HSE run on β-silicon nitride in No. 176, (C_{Si}–Ti_{Si}) defect complex, charge -1, spin 1/2, about Cs symmetry, nucleus: Si with 4 N at 1.67 to 1.75 Å, 3.01 Å from the atom with the most spin, mean of 2 alike (remark: the isotropic part lacks core polarization) finished: Si-29 contact hyperfine constant = -17.6 MHz, axial spin-dipolar term b of the ²⁹Si A-tensor (A∥ = a_iso + 2b) = -1.40 MHz
GGA-PBEsol run on pristine W(110) slab, band of the symmetric W-C stretch of C bonded to O and three W (one mode per cell) at the reacting site after the step Mo(CO)6 → Mo(CO)5* + CO*, 1.1 nm² cell (remark: such values missed their lab check in r2SCAN+rVV10; the product may have lower forms) finished: vibrational frequency in the harmonic approximation = 559 cm⁻¹
r²SCAN ΔSCF on r²SCAN+rVV10 geometries run on pristine rhodium (111) substrate, C atom (in C4H13NSi2; bonded to 3 H and Si; one of 4 alike) of reacted SiMe3(NHSiMe3) (split into C4H13NSi2 (on Rh) and 2 × CH3 (on Rh)), coverage 1.01 per nm² (remark: not checked against measurements; other products may be lower; the hole is probably overscreened in this small cell) finished: core-level C 1s binding-energy shift (relative to C bonded to 3 H and Si in gaseous SiMe3(NHSiMe3), after adding the adsorbate-free surface's work function) = -0.17 eV
r²SCAN run on Pd-doped (112̄1)[11̄00] symmetric tilt GB in hcp Ru, substituting on the most compressed Ru site, one solute atom per 0.84 nm² (remark: this method missed its lab check) finished: E_seg relative to a substitutional site in bulk Ru (negative if bound) = -0.09 eV
harmonic transition-state theory on RPBE//rev-vdW-DF2 run on the reaction Ta(NH)I4* → Ta(HI)NI3* on N-terminated ε-TaN(10-11) (remark: the path's real top is probably higher; probably too high; only an estimate, as no saddle converged) finished: log10(k1/s⁻¹), forward step, T = 200 °C = -0.4, log10(k1/s⁻¹), forward step, T = 300 °C = 2.2, log10(k1/s⁻¹), forward step, T = 400 °C = 4.1, 300 °C reverse rate constant, log10(k/s⁻¹) = 11.2
DD-PBE0 on HSE06 geometries run on α-quartz silicon dioxide in No. 154, (C_{O}–Zr_{Si}) defect complex, charge +1, spin 1/2, about C1 symmetry, nucleus: O with 1 Si at 1.61 Å and 1 Zr at 1.93 Å, 2.8 Å from the atom with the most spin (remark: a lower, rearranged state exists) finished: isotropic hyperfine parameter a for ¹⁷O = -9.06 MHz, electron–nuclear dipolar coupling constant T for ¹⁷O (A∥ = A_iso + 2T) = -4.50 MHz, nuclear quadrupole coupling constant of ¹⁷O = -3.08 MHz, spin density integrated over the atom's Voronoi cell = 0.032 electrons
PBEsol on r²SCAN geometries run on MoC (molybdenum monocarbide) in No. 187, vacancy-mediated iridium diffusion, on C's site, paired with a vacancy of C (remark: the same calculation in r2SCAN missed its lab check; may not be converged with the cell's size; an upper bound) finished: diffusion activation energy at constant vacancy concentration = 1.92 eV
optB86b-vdW on r²SCAN geometries run on Hf (hafnium) in No. 194, point defect Ti_{Hf} (remark: not checked against measurements) finished: solution energy of Ti relative to bulk Ti = 0.15 eV
rev-vdW-DF2 run on adlayer of OH on the Al-terminated (110) surface of D0₂₃-type ZrAl₃, 1.47 nm² cell finished: work function at a coverage of 0.7 per nm² = 4.01 eV, average net Bader charge on each adsorbate at 0.7 nm^-2 = -0.94 e, work function at a coverage of 2.0 per nm² = 3.67 eV, average net Bader charge on each adsorbate at 2.0 nm^-2 = -0.95 e
LAK on r²SCAN geometries run on amorphous In-Zn-O with In:Zn = 2:1, In atom (neighbours O at 2.16, 2.23, 2.24, 2.27 and 2.29 Å; H at 1.86 Å; nearest metal Zn at 3.16 Å; 1.86 Å from the defect) at an O vacancy holding one H (charge +1; as H on metal; the missing O was bonded to 2 In and 2 Zn; nearest metals Zn at 2.2 Å, Zn at 2.3 Å, In at 2.3 Å, In at 2.6 Å and In at 3.0 Å) (remark: such values missed their lab check, which had only other elements; a learned potential made the glass) finished: ¹¹⁵In quadrupolar coupling constant C_Q = -169 MHz, asymmetry parameter of the nuclear quadrupole interaction = 0.82
HSE06 ΔSCF run on monoclinic-phase (001) HfO₂ on top of a-SiO₂, Si atom (bonded to 3 O at 1.62 to 1.68 Å and 1 Si at 2.60 Å; 1.4 Å from the defect's centre; 3.2 Å into the amorphous SiO2 from the interface) at an O vacancy (charge 0; 3.4 Å into the amorphous SiO2 from the interface) in a stack (remark: atoms' shifts narrowly missed their lab check; one small model of the interface; the frozen core made Si's shifts 12% too large in test molecules) finished: Si 2p binding energy shift relative to the average inside the defect-free amorphous SiO₂ = -0.36 eV
DD-PBE0 on HSE06 geometries run on wurtzite GaN in P63mc, P on N's site next to P on N's site, charge +1, spin 1/2, about Cs symmetry, nucleus: P with 4 Ga at 2.23 to 2.29 Å, part of the defect and with the most spin, mean of 2 alike (remark: this charge is never the stable one) finished: spin density integrated over the atom's Voronoi cell = 0.276 electrons